DFT results

CaMgSi in F4̄3m
functional: PBEsol
elastic stiffness constant C44: 26.04 GPa
Poisson's ratio (Voigt–Reuss–Hill average): 0.221
longitudinal wave velocity of the polycrystalline aggregate: 6.544 km s⁻¹
polycrystalline shear wave velocity: 3.914 km s⁻¹
ΘD (elastic): 441.8 K

SrIr₂As₂ in I4/mmm
functional: PET-OMAD-S (machine-learned potential)
polycrystalline shear modulus in the Voigt-Reuss-Hill approximation: 26.13 GPa
VRH-averaged elastic modulus E: 71.00 GPa
elastic stiffness constant C11: 188.7 GPa
elastic stiffness constant C12: 77.64 GPa
elastic stiffness constant C13: 60.36 GPa
elastic stiffness constant C33: 75.51 GPa

PbRhCl6 in R-3m
functional: PBEsol
nearest-neighbor distance averaged over all atoms: 2.372 Å
cell parameter along the c axis: 6.904 Å

TiSnS₂Se₂ in Pm
functional: r2SCAN
remark: doubtful: it includes the strain energy of another functional's geometry
E_f: -0.87 eV per atom

Ba2P in I41/amd
functional: PBEsol
(ρλ)_ab: 33.74 10⁻¹⁶ Ω m²
product of resistivity and electron mean free path along the c direction: 51.08 10⁻¹⁶ Ω m²
Poisson's ratio (Voigt–Reuss–Hill average): 0.252
longitudinal wave velocity of the polycrystalline aggregate: 2.961 km s⁻¹
polycrystalline shear wave velocity: 1.706 km s⁻¹
ΘD (elastic): 157.4 K

Ti3S3Se2Te in R3
functional: LDA
average volume per atom: 19.9 Å3/atom

BaCa₃Ge₈ in R32, -3% uniaxial strain along [0001]
functional: PET-MAD-S 1.6 (machine-learned potential)
frequency of the lowest Γ-point optical mode (negative values denote imaginary frequencies): -54.47 1/cm

Lu₂B₃C in Imm2
functional: PBEsol
ΘD (elastic): 653.8 K

InAl2BAs4 in Amm2
functional: HSE06
remark: doubtful: it includes the strain energy of another functional's geometry
E_f: -0.21 eV per atom

CsAsO₃ in Pmmn
functional: r2SCAN
largest normal-mode wavenumber at the simulation cell's Brillouin-zone center: 945.7 1/cm

CdAlPS in R3m
functional: MS-PBEl
electron effective mass m*: 0.20 m0

MgTlBiCl₆ in P312, -2.4% biaxial strain in the (11-20) plane
functional: r2SCAN
strain energy per atom: 2.167 meV/atom
average in-plane stress (σxx + σyy)/2 (tensile > 0): -0.458 GPa

PtNiCu₂ in I4/mmm
functional: LDA
E_f: -0.06 eV per atom

Ga₃BP₄ in Amm2
functional: r2SCAN
average volume per atom: 18.0 Å3/atom

RbLiGeF₆ in P312, +1.2% shear strain between [0001] and [1-100]
functional: PET-MAD-S 1.6 (machine-learned potential)
strain energy per atom: 0.114 meV/atom
stress in shear: 0.196 GPa

BaMgCd in P6̄m2
functional: PBEsol
E_f: -0.18 eV per atom